Simulation summary

Compound; System; Functional; Remark; Result
amorphous mixed oxide of indium, gallium and zinc in the atomic proportions 2:1:2; In atom (bonded to 5 O at 2.09 to 2.15 Å), defect-free, quenched sample 4; r²SCAN with semicore states; "such values missed their lab check, which had only other elements; a learned potential made the glass"; nuclear quadrupole interaction constant C_Q(¹¹⁵In) 211 MHz
the gas-phase ligand exchange HfI4 + Al(CH3)2Cl → HfClI3 + Al(CH3)2I; -; PW6B95-D3(BJ)//ωB97X-D3(BJ); not checked against measurements; heat of reaction ΔH at 298 K 0.0 kJ mol⁻¹
initially bare Mo(100), after adsorbing 1.3 S per nm²; removal of one surface atom as Mo(g), 0.79 nm² cell; r²SCAN+rVV10; "not checked against measurements; a rebuilt layer, which a real surface needn't reach; an upper bound; r2SCAN+rVV10's magnetism here may be an artefact"; ΔE_rem (minimum over sites found, any ligands supplied by the surface) 6.35 eV
Si dangling bond (three C back bonds) near the interface of SiO₂ with the polar faces of 4H-SiC; 0.8 Å into the 4H-SiC from interface 1, the Si face, (0001), of 4H-SiC against SiO2; HISS; "one site in one model; the same calculation in HSE06 failed its lab check"; "Et − Ev (+1/0), 4H-SiC 1.99 eV; Et − Ev (0/-1), 4H-SiC 3.54 eV"
bare (110) face of tungsten; "reaction [CH2O]* + Mo(NtBu)2(NMe2)2 → NMe2* + [CH2O]Mo(NtBu)2(NMe2)* (Mo(NtBu)2(NMe2)2 = bis(tert-butylimido)bis(dimethylamido)molybdenum) at a full inhibitor layer of trimethoxy(propyl)silane (bound by Si(nPr)(OMe)3 → SiC5H13O2* + CH2O* + ½ H2; 2.0 per nm²), less one molecule per cell,, 1.48 nm² cell"; rev-vdW-DF2//r²SCAN+rVV10; "not checked against measurements; an unconfirmed saddle; the reference layer relaxed to a lower form"; "transition-state energy relative to the separated reactants -0.28 eV; transition-state energy relative to the adsorbed state 1.07 eV"
initially bare AlN(10-10), after adsorbing 9.7 HCl per nm²; removal of one surface atom as NH3(g), 0.93 nm² cell; RPBE//r²SCAN+rVV10; "not checked against measurements; a rebuilt layer, which a real surface needn't reach; an upper bound"; ΔE_rem (minimum over sites found, any ligands supplied by the surface) 1.50 eV
(101)-oriented α-cristobalite SiO₂ with a single-silanol surface concentration of 4.9 × 10¹⁴ cm⁻²; "surface O atom (bonded to Si, and to Hf of the adsorbate; 0.3 Å below the adsorbate-free surface's top heavy atom) beside the adsorbed product of the step O-HfI3* + H2O → O-HfI2(OH)* + HI (earlier: HfI4 binds at O-H and loses I as HI), coverage 0.61 per nm²"; r²SCAN on r²SCAN+rVV10 geometries; the product may have lower forms; "initial-state Bader charge of O (no core hole) -1.42 e; O Bader charge (core-hole state, incl. hole charge) -0.82 e"
amorphous In-Ga-Zn oxide (In:Ga:Zn = 3:1:2); Zn atom (bonded to 4 O at 1.92 to 2.04 Å), defect-free, quenched sample 1; r²SCAN with semicore states; "such values missed their lab check; a learned potential made the glass"; ⁶⁷Zn C_Q 17.7 MHz